Computed values

According to r2SCAN+rVV10, FrEuMnSe3 (Cmcm) has a calculated insulating-spin bandgap of 2.32 eV.